First-principles data

* aqueous cleavage of the Si-O bond of Si(OH)2-O in the ring Si(OH)2O(SiH2O)3 (a cluster model of SiO2) by HO2⁻ (keeping its O-O bond), 3 added explicit waters, c(etchant) = 1 mol/L, along the associative path: ωB97M-V/C-PCM//B3LYP-D4 (remark: this method missed its lab check; the change with temperature is unreliable) log10 of the reaction rate per bond in 1/s from the Eyring equation at 80 °C with 1 M etchant 4.2
* cleavage of the Si–H bond in the Si(OSiH3)(SiH3)2–H cluster model of native silicon oxide by HF2⁻ in aqueous solution, 3 added explicit waters, c(etchant) = 1 mol/L, along the associative path: r²SCAN-D4/SMD//B3LYP-D4 (remark: this method missed its lab check; the change with temperature is unreliable) log10 of the reaction rate per bond in 1/s from the Eyring equation at 80 °C with 1 M etchant 3.5
* aqueous Si(CH3)(OH)2-NHSiH3 + H2F3⁻ reaction (Si–N cleavage, SiCN cluster model), 3 added explicit waters, c(etchant) = 1 mol/L, along the associative path: PBE0-D3(BJ)/SMD//B3LYP-D4 (remark: this method missed its lab check; the change with temperature is unreliable; ωB97M-V's Si-N barriers are far below those from measured etch rates) log10 of the reaction rate per bond in 1/s from the Eyring equation at 80 °C with 1 M etchant 2.1
* H3PO4 attack on cluster-modeled low-k organosilicate (Si(CH3)(OH)2-OSiH3) in water with Si-O bond rupture, 4 added explicit waters, c(etchant) = 1 mol/L, along the associative path: LC-ωPBE-D3(BJ)/SMD//B3LYP-D4 (remark: this method missed its lab check; the change with temperature is unreliable) log10 of the reaction rate per bond in 1/s from the Eyring equation at 80 °C with 1 M etchant 0.0, log10 of the reaction rate per bond in 1/s from the Eyring equation at 160 °C with 1 M etchant 0.3
* hydrolytic Si–O bond cleavage in the gallium silicate cluster SiF3-OGa(OH)2(H2O) with aqueous H3O⁺ as the acid, 3 added explicit waters, c(etchant) = 1 mol/L, along the associative path: LC-ωPBE-D3(BJ)/SMD//B3LYP-D4 (remark: this method missed its lab check; the change with temperature is unreliable; the metal has fewer neighbors than in many solids, so may react far more easily than its film; the metal may hold too few waters; forms with a further bridge, which can be much lower, were left out) log10 of the reaction rate per bond in 1/s from the Eyring equation at 80 °C with 1 M etchant 6.7, log10 of the reaction rate per bond in 1/s from the Eyring equation at 160 °C with 1 M etchant 5.9
* Si–Si bond breaking by HF attack on Si(SiH3)(OH)2-SiH3 in water (cluster model for Si), 2 added explicit waters, c(etchant) = 1 mol/L, along the associative path: PBE0-D3(BJ)/SMD//B3LYP-D4 (remark: this method missed its lab check; the change with temperature is unreliable) log10 of the reaction rate per bond in 1/s from the Eyring equation at 80 °C with 1 M etchant -0.8
* wet-etch step in which aqueous F⁻ breaks the Si-Ge bond of the SiGe cluster model SiH2(GeH3)-GeH3, 6 added explicit waters, c(etchant) = 1 mol/L, along the associative path: PBE0-D3(BJ)/SMD//B3LYP-D4 (remark: this method missed its lab check; the change with temperature is unreliable; ωB97M-V's barriers for Ge and SiGe are far above those from measured etch rates) log10 of the reaction rate per bond in 1/s from the Eyring equation at 80 °C with 1 M etchant -1.0
* Si(OH)3–CH3 + HF2⁻(aq) (Si–C cleavage, low-k SiCOH cluster model), 4 added explicit waters, c(etchant) = 1 mol/L, along the associative path: PBE0-D3(BJ)/SMD//B3LYP-D4 (remark: this method missed its lab check; the change with temperature is unreliable) log10 of the reaction rate per bond in 1/s from the Eyring equation at 80 °C with 1 M etchant -11.6
* aqueous-phase oxidation of Si(OH)3-Ge(GeH3)3 (a model cluster for SiGe) with H2O2 at the Si-Ge bond, 3 additional explicit water molecules, 1 M etchant, stepwise oxidation: PBE0-D3(BJ)/SMD//B3LYP-D4 (remark: this method missed its lab check; the change with temperature is unreliable; ωB97M-V's barriers for Ge and SiGe are far above those from measured etch rates) log10 of the reaction rate per bond in 1/s from the Eyring equation at 80 °C with 1 M etchant -0.3
* Si-H bond breaking of SiH(GeH3)2-H, modeling SiGe, by HF together with H3O⁺ in aqueous medium, 3 extra explicit H2O, [preassociated etchant] = 1 M, direct route, no adduct: ωB97M-V/C-PCM//B3LYP-D4 (remark: this method missed its lab check; the change with temperature is unreliable) log10 k (Eyring, per bond, k in s⁻¹, 80 °C, 1 M preassociated etchant) -5.5
* aqueous-phase rupture of the Si–O linkage by H3PO4 in titanium silicate modeled as the cluster SiF3-OTi(OH)3, 3 added explicit waters, c(etchant) = 1 mol/L, along the associative path: LC-ωPBE-D3(BJ)/SMD//B3LYP-D4 (remark: this method missed its lab check; the change with temperature is unreliable; the vibrations don't confirm a saddle; the metal has fewer neighbors than in many solids, so may react far more easily than its film; the metal may hold too few waters; forms with a further bridge, which can be much lower, were left out) log10 of the reaction rate per bond in 1/s from the Eyring equation at 80 °C with 1 M etchant 5.0, log10 of the reaction rate per bond in 1/s from the Eyring equation at 160 °C with 1 M etchant 4.3
* oxidative attack of H2SO5 on the Si–Si bond of SiF3–SiH3 (a cluster representing silicon) in water, 1 mol dm⁻³ preassociated etchant, 3 further water molecules treated explicitly, oxidation in more than one elementary step: LC-ωPBE-D3(BJ)/SMD//B3LYP-D4 (remark: this method missed its lab check; the change with temperature is unreliable) log10 k (Eyring, per bond, k in s⁻¹, 80 °C, 1 M preassociated etchant) -1.6, log10 k (Eyring, per bond, k in s⁻¹, 130 °C, 1 M preassociated etchant) -1.0
* the aqueous cleavage of the Si-C bond of Si(OSiH3)(OH)2-CH3 (a cluster model of a low-k organosilicate) by H3PO4, 3 further explicit waters, etchant at 1 mol/L, direct path with no adduct: ωB97M-V/C-PCM//B3LYP-D4 (remark: this method missed its lab check; the change with temperature is unreliable; a lower path may exist) log10 of the reaction rate per bond in 1/s from the Eyring equation at 80 °C with 1 M etchant -15.9, log10 of the reaction rate per bond in 1/s from the Eyring equation at 160 °C with 1 M etchant -12.6
* OH⁻-induced splitting of the Si–Si linkage in SiHF2-SiH3 (a molecular model of silicon) in water with N(CH3)4⁺ present, associative reaction path, 1 M etchant as a preformed complex, 3 added explicit waters: PBE0-D3(BJ)/SMD//B3LYP-D4 (remark: this method missed its lab check; the change with temperature is unreliable) log10 k (Eyring, per bond, k in s⁻¹, 80 °C, 1 M preassociated etchant) 5.2
* Ge-H bond oxidation by H2O2 with HCl in aqueous solution, Ge(GeH3)3-H cluster model of germanium, concerted oxidation pathway, 3 extra explicit waters, 1 mol L⁻¹ pre-associated etchant: r²SCAN-D4/SMD//B3LYP-D4 (remark: this method missed its lab check; the change with temperature is unreliable; ωB97M-V's barriers for Ge and SiGe are far above those from measured etch rates) log10 k (Eyring, per bond, k in s⁻¹, 80 °C, 1 M preassociated etchant) 0.6
* H3O⁺-mediated Ga–N bond hydrolysis in GaF2(H2O)–NHGa(OH)2(H2O) (GaN cluster model) in aqueous solution, hydrolysis reaction, 3 additional explicit waters, etchant concentration 1 mol/L: r²SCAN-D4/SMD//B3LYP-D4 (remark: this method missed its lab check; the change with temperature is unreliable; the metal has fewer neighbors than in many solids, so may react far more easily than its film; the metal may hold too few waters; ωB97M-V's barriers on metals are below measured ones; forms with a further bridge, which can be much lower, were left out) log10 of the reaction rate per bond in 1/s from the Eyring equation at 80 °C with 1 M etchant 1.3, log10 of the reaction rate per bond in 1/s from the Eyring equation at 160 °C with 1 M etchant 3.3
* rupture of the Si–N linkage of Si(NH2)(OH)2-NH2, a molecular model of silicon nitride, by HF together with H3PO4 in aqueous medium, associative reaction path, 1 M etchant as a preformed complex, 3 added explicit waters: ωB97M-V/C-PCM//B3LYP-D4 (remark: this method missed its lab check; the change with temperature is unreliable; ωB97M-V's Si-N barriers are far below those from measured etch rates) log10 k (Eyring, per bond, k in s⁻¹, 80 °C, 1 M preassociated etchant) 2.9, log10 k (Eyring, per bond, k in s⁻¹, 160 °C, 1 M preassociated etchant) 5.0
* HF-assisted aqueous peroxyacetic acid oxidation of Si-H in the Si(SiH3)(OH)2-H model cluster of silicon, 1 mol dm⁻³ preassociated etchant, 3 further water molecules treated explicitly, oxidation in more than one elementary step: LC-ωPBE-D3(BJ)/SMD//B3LYP-D4 (remark: this method missed its lab check; the change with temperature is unreliable) log10 k (Eyring, per bond, k in s⁻¹, 80 °C, 1 M preassociated etchant) -6.0
* Si-H cleavage by NH2O⁻(aq) in Si(SiH3)F2-H (cluster model for Si), 3 added explicit waters, c(etchant) = 1 mol/L, along the associative path: LC-ωPBE-D3(BJ)/SMD//B3LYP-D4 (remark: this method missed its lab check; the change with temperature is unreliable) log10 of the reaction rate per bond in 1/s from the Eyring equation at 80 °C with 1 M etchant 4.0
* the aqueous cleavage of the B-O bond of B(OH)2-OSi(OH)3 (a cluster model of borosilicate glass) by HF2⁻, 1 further explicit water, etchant at 1 mol/L, associative path: LC-ωPBE-D3(BJ)/SMD//B3LYP-D4 (remark: this method missed its lab check; the change with temperature is unreliable; with so few waters the barrier may be far off) log10 of the reaction rate per bond in 1/s from the Eyring equation at 80 °C with 1 M etchant 3.3
* Si–N bond cleavage by aqueous OH⁻ in the silicon nitride cluster model Si(OH)3-NHSiF3, 3 added explicit waters, c(etchant) = 1 mol/L, along the associative path: ωB97M-V/C-PCM//B3LYP-D4 (remark: this method missed its lab check; the change with temperature is unreliable; ωB97M-V's Si-N barriers are far below those from measured etch rates) log10 of the reaction rate per bond in 1/s from the Eyring equation at 80 °C with 1 M etchant 4.0
* aqueous cleavage of the B-O bond of [B(OH)F2-OSiH3]⁻ (a cluster model of borosilicate glass) by HF with H3O⁺, 3 additional explicit waters, 1 M preassociated etchant, dissociative mechanism: r²SCAN-D4/SMD//B3LYP-D4 (remark: this method missed its lab check; the change with temperature is unreliable) log10 k (Eyring, per bond, k in s⁻¹, 80 °C, 1 M preassociated etchant) 5.3
* aqueous-phase reaction Si(OH)3-Si(SiH3)2GeH3 + H2O (Si–Si cleavage, SiGe cluster model), pure water, 3 explicit water molecules added, via the associative pathway: ωB97M-V/C-PCM//B3LYP-D4 (remark: this method missed its lab check; the change with temperature is unreliable) log10 of the Eyring rate constant per bond (s⁻¹) in pure water at 80 °C -2.4, log10 of the Eyring rate constant per bond (s⁻¹) in pure water at 160 °C -1.1
* aqueous-phase B–O bond scission by H2O, assisted by H3PO4, in the BF2–OSi(OH)3 cluster model of borosilicate glass, 3 added explicit waters, c(etchant) = 1 mol/L, along the associative path: LC-ωPBE-D3(BJ)/SMD//B3LYP-D4 (remark: this method missed its lab check; the change with temperature is unreliable; a deeper minimum may come first, from which it would be higher) log10 of the reaction rate per bond in 1/s from the Eyring equation at 80 °C with 1 M etchant 5.5, log10 of the reaction rate per bond in 1/s from the Eyring equation at 160 °C with 1 M etchant 7.0